Calculated properties

- monoclinic HfO2, Ba replacing Hf neighboring Ta replacing Hf (Ba_Hf–Ta_Hf), charge 0, spin 1/2, about C1 symmetry, nucleus: Hf with 7 O at 2.03 to 2.23 Å, 2.16 Å from the atom with the most spin: r2SCAN on HSE06 geometries (remark: this charge is never the stable one; the isotropic part lacks core polarization) ¹⁷⁷Hf isotropic hyperfine parameter a_iso -9.87 MHz, ¹⁷⁷Hf dipolar HFC A_dip (A∥ = A_iso + 2A_dip) -0.55 MHz
- Gd-doped polar orthorhombic HfO2 (Pca2₁) with Gd on 6.25% of cation sites and charge-compensating vacancies on 1.56% of O sites, epitaxially strained to the (111) plane of the polar phase at -3% biaxial strain, in its own lowest-energy orientation, single Hf30Gd2O63 SQS: GGA-PBEsol (remark: not checked against measurements) minimum pseudocubic lattice parameter 5.010 Å, intermediate pseudocubic lattice parameter 5.047 Å, maximum pseudocubic lattice parameter 5.179 Å
- substrate-free Hf0.5Zr0.5O2 film 2 cation layers thick, cut parallel to the (101) plane of the tetragonal P42/nmc crystal, indexing cell 3.6 × 3.6 × 5.2 Å, alternate-plane Hf/Zr order, substitution per face: 4 × (2 F for one O) per 45 Å²: r2SCAN+rVV10 (remark: not checked against measurements; the film left that phase as it relaxed, and what it became depends on the search) avg. bond length (cation layer no. 1 from the higher-vacuum-level surface) 2.086 Å, avg. bond length (cation layer no. 2 from the higher-vacuum-level surface) 2.085 Å
- reaction Mo(CH2CHCH2)Cp(CO)2* → MoCp(CO)2* + CH2CHCH2* on Mo(321) precovered with 10.8 H per nm², supercell area of 1.67 nm²: optB88-vdW//rev-vdW-DF2 (remark: the same calculation in rev-vdW-DF2 missed its lab check on clean surfaces' barriers; the clean surface was searched harder than the layer; the clean surface's value is doubtful; it binds differently on the clean surface) ΔΔE_TS (covered − clean, each vs. gas phase) 2.66 eV
- Zn(C2H5)2 on bare Re(0001), coverage 0.95 per nm², reacted: split into ZnC2H5 (on Re) and C2H5 (on Re), 1 Zn-C bond opened: r2SCAN+rVV10 shortest interfacial Zn-Re bond, adsorbate Zn to substrate Re 2.68 Å, shortest interfacial C-Re bond, adsorbate C to substrate Re 2.30 Å, shortest interfacial H-Re bond, adsorbate H to substrate Re 2.01 Å
- hexagonal La2O3, Cu replacing La (Cu_La), net spin moment: 1 μB for charge -1, 0 μB for charge -2: r²SCAN (remark: it has rearranged away from the named sites; one vibration describes it poorly; the host also self-traps holes; such barriers missed their lab check, and real ones can be far lower) ΔE_b for h⁺ capture (Marcus), initial charge state -2 0.01 eV
- gas-phase ligand-exchange reaction Nb(CH3)2Cl3 + Al(CH3)3 → Nb(CH3)3Cl2 + Al(CH3)2Cl: PW6B95-D3(BJ)//ωB97X-D3(BJ) (remark: not checked against measurements) ΔH of reaction at 298 K -20.6 kJ/mol
- clean (010) surface of β-Ga2O3, surface Ga atom (bonded to H and 3 O; 0.1 Å above the adsorbate-free surface's top heavy atom) beside reacted SiH4 (split into SiH3 (on O) and H (on Ga)), θ = 0.73 nm⁻²: PBEsol ΔSCF on r2SCAN+rVV10 geometries (remark: its lab check passed, but had no case like this; the surface is metastable, as it has a lower form; its calibration, in a metal, may not carry over; other products may be lower) Ga 2p3/2 core-level binding energy (CLBE, from the surface's pre-adsorption vacuum level, aligned to one measured peak) 1122.99 eV
- amorphous In-Ga-Zn oxide (In:Ga:Zn = 4:1:1), O atom (neighbours In at 2.14 Å (which has 5 O), In at 2.20 Å (6 O), In at 2.26 Å (6 O), In at 2.27 Å (5 O); 3.6 Å from the defect) at an O vacancy (charge +2; the missing O was bonded to 3 In; nearest metals In at 2.3 Å, In at 2.4 Å, In at 2.8 Å, In at 3.6 Å and In at 3.6 Å): LAK with a full core hole on r2SCAN geometries (remark: such values missed their lab check; a learned potential made the glass; includes a lasting rearrangement of the glass) shift in the O K-edge absorption threshold with respect to the same atom without the defect -0.53 eV, centre-of-gravity shift of the O K-edge absorption spectrum with respect to the same atom in the defect-free cell -0.19 eV
- gaseous Ta(OH)3I2: ωB97X-D3(BJ) μ 1.55 D
- transition state for the gas-phase abstraction reaction RhH(PF3)4 + Cl → Rh(PF3)4 + HCl, reaction path with 2S+1 = 2: ωB97X-D3(BJ) Rh-H distance (breaking bond) 1.64 Å, Mayer bond order for the Rh-H bond being cleaved 0.60, Cl-H distance (forming bond) 1.79 Å, Mayer bond order of the incipient Cl···H bond 0.27
- β-Si3N4 [P6_3/m], interstitial C (C_i), in the q = -2 charge state: r²SCAN distance between C and its nearest N neighbour 1.50 Å, bond-stretching force constant k between C and its nearest N neighbor 16.4 eV/Å², distance between C and its nearest Si neighbour 1.79 Å, bond-stretching force constant k between C and its nearest Si neighbor 17.9 eV/Å², distance between C and its 2nd closest neighboring Si atom 1.81 Å, radial C–Si force constant k_r (2nd closest neighbouring Si atom) 17.9 eV/Å²
- amorphous oxide with a metal composition of In:Ga:Zn = 2:1:2, interstitial H (charge 0; as H on metal; nearest metals Zn at 1.7 Å, Ga at 3.0 Å, Zn at 3.4 Å, In at 3.4 Å and In at 3.5 Å): HSE06 (remark: not checked against measurements; a learned potential made the glass; the structure isn't a minimum in HSE06) energy relative to the average of the two neighboring charge states, positive if this configuration is never stable, with only the hydride counted at -1 2.01 eV
- reactant-side complex (gas-phase protolysis, Ta(OH)3Br2 + H2O → Ta(OH)4Br + HBr), S = 0: ωB97X-D3(BJ) d(Ta–Br) for the bond broken by the reaction 2.58 Å, Ta-Br Mayer bond order (bond broken by the reaction) 0.88, d(H–O) for the bond broken by the reaction 0.97 Å, H-O Mayer bond order (bond broken by the reaction) 0.94, tantalum–oxygen distance for the bond that the reaction forms 2.31 Å, Ta-O Mayer bond order (bond formed by the reaction) 0.38
- the gas-phase ligand exchange WF6 + In(CH3)3 → W(CH3)F5 + In(CH3)2F: CCSD(T)//ωB97X-D3(BJ) (remark: not checked against measurements) ΔH of reaction at 298 K 51.8 kJ/mol
- aluminum nitride (AlN), Hf replacing Al neighboring O replacing N (Hf_Al–O_N), charge -2, C1 symmetry, atom: the defect's O, with 3 Al and 1 Hf as neighbours: r²SCAN highest local vibrational mode (LVM) frequency with only this atom allowed to move 674 1/cm, Einstein-oscillator wavenumber ν̃_E for one atom vibrating along its second-stiffest axis in an otherwise rigid lattice 624 1/cm, ν̃_E (softest axis, all other atoms fixed) 388 1/cm, Einstein frequency along the stiffest axis (all other atoms fixed, 72-site supercell, single k-point) 676 1/cm
- short-circuited TiN(111)/ZrO2(001)/TiN(111) capacitor with a polar Pca2_1 film and Ti-terminated electrodes, 8 cation planes thick, rock-salt TiN strained to fit the film, abrupt single-domain model, polarization counted from cubic fluorite, with 1/2 F added for each outermost cation at its top interface, polarized toward the top interface, planes counted from the interface that the polarization points away from: r2SCAN+rVV10 (remark: not checked against measurements) N(E_F) in cation plane 1 0.24 per eV per cation, N(E_F) in cation plane 2 0.016 per eV per cation, N(E_F) in cation plane 3 0.0019 per eV per cation, N(E_F) in cation plane 4 0.00022 per eV per cation, N(E_F) in cation plane 5 0.00021 per eV per cation, N(E_F) in cation plane 6 0.0023 per eV per cation
- amorphous ternary oxide containing indium and zinc in a mole ratio of 1 to 1, metal atom (of those within 4 Å) whose 1s level changes most at interstitial H (charge +1): LAK ΔSCF on r2SCAN geometries (remark: not checked against measurements; a learned potential made the glass; without the cell's charged background, about 0.2 eV higher per unit of positive charge; some sites include a lasting rearrangement of the glass) In 3d XPS binding-energy shift from the element's average in the defect-free film (mean over 14 In-occupied sites) 0.23 eV, minimum In 3d core-level binding-energy shift over 14 In sites (relative to the In mean in the defect-free film) 0.00 eV, maximum ΔE_B(In 3d) over 14 In-occupied sites, referenced to the mean for In in the defect-free film 0.49 eV, avg. ΔBE(In 3d) (5 sites bonded to 5 O, vs. mean In BE of the defect-free film) 0.18 eV, avg. ΔBE(In 3d) (8 sites bonded to 6 O, vs. mean In BE of the defect-free film) 0.23 eV
- the aqueous equilibrium [Ce(C2O4)(H2O)6]²⁺ + C2O4²⁻ ⇌ [Ce(C2O4)2(H2O)5] + H2O, ligand, in any protonation state: oxalate: ωB97M-V/SMD//B3LYP-D4 with 12 explicit outer waters (remark: this method missed its lab check; the method's mean absolute error on like measurements is 2.5 log units) log10 of the complex formation constant at 25 °C 8.3, standard reaction free energy ΔG° at 25 °C -47.5 kJ/mol
- α-cristobalite SiO2(101) with a single-silanol density of 4.9 nm⁻², band of the bend of OH bonded to Al and Si (one mode per cell) at the reacting site after the step Al-O-H* + Hf(NMe2)4 → Al-O-Hf(NMe2)3* + HNMe2 (earlier: AlMe3 monomer binds at O-H and loses Me as CH4, then H2O replaces the grafted group's Me with OH, releasing CH4 (twice)), 1.6 nm² surface cell: r2SCAN+rVV10 (remark: not checked against measurements; the product may have lower forms) per-cell infrared absorption intensity for light polarized normal to the surface 46 km/mol
- scandium and molybdenum co-doped HfO2, monoclinic P21/c polymorph, 12.5% and 6.25% of cation sites respectively, σ = 0, single SQS configuration, Hf26Sc4Mo2O64: HSE06 on r2SCAN+rVV10 geometries (remark: not checked against measurements) energy relative to the polar orthorhombic Pca2_1 phase -66.5 meV per formula unit
- a-In-Al-O (In:Al = 2:1) containing an H_i defect, charge state -1, OH group bound to Al (1.93 Å) and In (2.15 Å) through O, H···O distance to the next O 1.76 Å: r²SCAN (remark: a learned potential made the glass; this method's wavenumbers just missed their lab check) harmonic O-H stretching frequency 3235 1/cm, bond length d(O-H) 0.988 Å, net charge on H by Bader partitioning 0.61 e
- iridium interstitial in amorphous In2O3, defect charge -1, ensemble average over cells: r2SCAN+rVV10 on r2SCAN geometries (remark: not checked against measurements; a learned potential made the glass; charge or spin leaves the guest in some cells; an electronic state is unsure; a lower path may be missing) barrier to diffuse 10 Å from its lowest-energy site 3.16 eV
- Mo at the Σ3 (112)[1-10] symmetric tilt grain boundary in fcc Rh, 1.41 solute atoms per nm²: RPBE (remark: the same calculation in r2SCAN missed its lab check; the solute's site lies off the boundary plane) strongest-binding-site segregation energy, relative to the most stable site in bulk Rh (negative if bound) 0.05 eV